At the CCSD(T)//ωB97X-D3(BJ) level, the gas-phase dissociative ionization e⁻ + Si(OMe)(OEt) → Si(OMe) + OEt⁺ (rearranged) + 2 e⁻ (remark: not checked against measurements) shows a thermodynamic threshold energy at 0 K of 11.13 eV.
According to r2SCAN+rVV10, the reaction SiH3CH3(g) → SiH2CH3* + H* (dissociative adsorption; SiH2CH3 goes to the Ge rest atom and H to the Ge adatom) at an adatom and the nearest rest atom (bare Ge and bare Ge) on 2×2 adatom structure of clean Ge(111) (A = 1.66 nm² per surface cell) (remark: not checked against measurements) has an E_ads before reaction (negative = bound) of -0.28 eV and a product energy referenced to the separated reactants of -0.97 eV.
At the scalar-relativistic LDA level, an isolated pair of neutral F and Xe atoms (lowest electronic state found, relative to the separate atoms) (remark: not checked against measurements) shows a pair potential V(r) at r = 1.1 Å of 46.32 eV, a pair potential V(r) at r = 1.2 Å of 27.60 eV, a pair potential V(r) at r = 1.3 Å of 16.29 eV, a pair potential V(r) at r = 1.4 Å of 9.427 eV, a pair potential V(r) at r = 1.5 Å of 5.206 eV and a pair potential V(r) at r = 1.6 Å of 2.569 eV.
At the r2SCAN level, a vacancy of Zr next to interstitial H in monoclinic ZrO2 [P21/c] (in its lowest form at each charge) (remark: not checked against measurements) shows a lowest principal elastic dipole moment at charge -3 and EF = Ev (positive sign: defect expands the lattice) of 1.8 eV, an elastic dipole P_mid (intermediate eigenvalue, positive for outward expansion of the crystal), charge -3, EF = VBM of 3.5 eV and a P_max(q = -3, EF = E_VBM), largest eigenvalue of the elastic dipole tensor (positive = expansion) of 15.6 eV.
According to r2SCAN on r2SCAN+rVV10 geometries, intact adsorbed thiophene on clean α-Al2O3(0001) slab (θ = 0.73 nm⁻²) has an adsorbate-induced vacuum level shift relative to the adsorbate-free surface of -0.43 eV.
According to DD-PBE0 + transition-state theory with r2SCAN prefactors, oxygen vacancy in amorphous InGaZnO4 (cooling rate 3 K/ps) (168-atom cell, configuration 1) (remark: a learned potential made the glass; not checked against measurements; the highest saddle's energy is only estimated) has a log₁₀(D / cm² s⁻¹) at 100 °C for EF = E_CBM, including trapping at q = 0 of -24.1, a log₁₀(D / cm² s⁻¹) at 200 °C for EF = E_CBM, including trapping at q = 0 of -18.7, a log₁₀(D / cm² s⁻¹) at 300 °C for EF = E_CBM, including trapping at q = 0 of -15.2 and a log₁₀(D / cm² s⁻¹) at 400 °C for EF = E_CBM, including trapping at q = 0 of -12.8.
According to r2SCAN+rVV10, the reaction MoCl5 → MoCl4* + Cl* at a full inhibitor layer of 3-hexyne (bound by hexyne + H* → C6H11*; 2.7 per nm²) on amorphous TiO2 with 4.1 OH per nm² (1.46 nm² cell) (remark: not checked against measurements; one patch of a glass that a learned potential made) has a reaction energy to the adsorbed products, relative to the separated reactants of -0.72 eV.
According to PBE0-D3(BJ)/SMD//B3LYP-D4 with no outer waters, the aqueous-phase ligand exchange between [Zr(OH)4(H2O)2] and C3H6O3 yielding [Zr(C3H4O3)(OH)2(H2O)3] + H2O (ligand, in any protonation state: L-lactate) (remark: not checked against measurements, and ωB97M-V/SMD's mean absolute error on binding constants is 8.1 log units) has a log10 equilibrium constant (25 °C) of 5.1.
According to r2SCAN, a Zn atom (bonded to 4 O; 2.75 Å from the defect) at interstitial H (charge +1; as a hydroxyl; nearest metals In at 2.5 Å, Zn at 2.5 Å, In at 2.7 Å, In at 2.7 Å and Zn at 2.7 Å) in a-InGaZnO (In:Ga:Zn = 1:1:2) (remark: not checked against measurements; a learned potential made the glass; without the cell's charged background, about 0.2 eV higher per unit of positive charge; with the core hole its sign may differ) has an initial-state zinc 1s core-electron binding energy minus its mean value in the film without defects of -0.05 eV and a defect-induced initial-state shift in the Zn 1s binding energy of the same atom of 0.15 eV.
At the r2SCAN+rVV10 level, the reaction ZrCl4 → ZrCl3* + Cl* on clean TiN(100) surface (A = 1.16 nm² per cell) (remark: this method missed its lab check on barriers) shows a ΔE‡ (from the adsorbed state) of 1.49 eV and an ETS relative to the separated reactants of -2.37 eV.
At the LC-ωPBE-D3(BJ)/SMD//B3LYP-D4 level, the aqueous cleavage of the Ge-Si bond of GeH(SiH3)F-SiH3 (a cluster model of SiGe) by HF2⁻ (3 further explicit waters, etchant at 1 mol/L, associative path) (remark: this method missed its lab check; rough, as its top isn't a saddle; ωB97M-V's barriers for Ge and SiGe are far above those from measured etch rates) shows a Δ‡G at 25 °C (greatest increase from the reactants or any preceding local minimum) of 161.8 kJ/mol and a log10 of the Eyring rate constant per bond (s⁻¹) at 25 °C and 1 M etchant of -15.6.
According to ωB97X-D3(BJ), gaseous BiCl2⁺ (singlet, cation of: bismuth dichloride) has a bismuth–chlorine distance (centre to ligand) of 2.325 Å and a Cl–Bi–Cl angle of 99 degrees.
According to harmonic transition-state theory on r2SCAN+rVV10//rev-vdW-DF2, *CH3CH(CH3)N + *O → *CH3C(CH3)N + *OH on Cu(111) (remark: the same calculation in rev-vdW-DF2 missed its lab check on barriers) has a base-10 logarithm of the per-site forward rate constant in s⁻¹ at 200 °C and unit coverages of 4.2, a base-10 logarithm of the per-site forward rate constant in s⁻¹ at 300 °C and unit coverages of 5.8, a base-10 logarithm of the per-site forward rate constant in s⁻¹ at 400 °C and unit coverages of 6.9 and a base-10 logarithm of the per-site reverse rate constant in s⁻¹ at 300 °C and unit coverages of -2.0.
According to scalar-relativistic r2SCAN, an isolated pair of neutral B and In atoms (lowest electronic state found, the interaction energy over the bare nuclei's repulsion) (remark: not checked against measurements) has a φ(r = 0.9 Å) of 0.0175, a φ(r = 1 Å) of 0.0126, a φ(r = 1.1 Å) of 0.00905, a φ(r = 1.2 Å) of 0.00647, a φ(r = 1.3 Å) of 0.00450 and a φ(r = 1.4 Å) of 0.00297.
At the HSE06-D3(BJ)//r2SCAN+rVV10 level, the etch reaction AlF3(s) + 3 HNMe2(g) → Al(NMe2)3(g) + 3 HF(g) of AlF3 bulk [R-3c] (remark: only r2SCAN+rVV10 has a lab check's verdict) shows an overall reaction energy, normalised to the number of atoms removed of 6.12 eV.
According to HSE06 (partly with r2SCAN force constants) + T-matrix and Boltzmann transport, substitutional N on the C site in 4H-silicon carbide [#186] (4H structure, h site of the C sublattice, defect charge +1, 1 × 10^20 defects per cm³, scattering by free carriers omitted, mean over directions) (remark: the same calculation in r2SCAN missed its lab check on dopants that give free carriers; the defect's scattering is probably a little low) has a phononic thermal conductivity kph at 200 K of 961 W m-1 K-1, a phononic thermal conductivity kph at 400 K of 290 W m-1 K-1 and a phononic thermal conductivity kph at 600 K of 169 W m-1 K-1.